Computed values

Mg2Ge3S3Se2 [No. 166] was studied in r²SCAN, where its heat of formation equals -0.67 eV atom⁻¹. the magnesium vanadium oxide MgVO3 [No. 63] was studied in GGA-PBEsol, where its total magnetic moment per atom equals 0.20 μ_B/atom. the W-Ag compound W4Ag [No. 87] was studied in PET-OMAD-S (machine-learned potential), where its bulk modulus B_0 equals 255 GPa. the Ca-Sn compound Ca3Sn [No. 221] was studied in r²SCAN, where its electronic density of states near the Fermi level (within about 0.2 eV) equals 0.325 states/eV per atom. In4Al2NSb2As3 [Pm] was studied in PET-OMat-S (machine-learned potential), where its bulk modulus B_0 equals 52 GPa. the beryllium zinc telluride BeZnTe2 [No. 160] (biaxially strained by +4.5% in the (0001) plane) was studied in PET-OMAD-S (machine-learned potential), where its atomic volume equals 26.7 Å³ per atom. the Pt-Zn-In compound PtZnIn2 [No. 194] was studied in PET-OMAD-S (machine-learned potential) (remark: without LO-TO splitting), where its highest optical phonon frequency at Γ equals 176 cm-1. SnGe2SSeTe [No. 8] was studied in HSE06 (remark: doubtful: it relaxed to a cell whose proportions differ from the given one's by over 8%), where its heat of formation equals -0.19 eV atom⁻¹.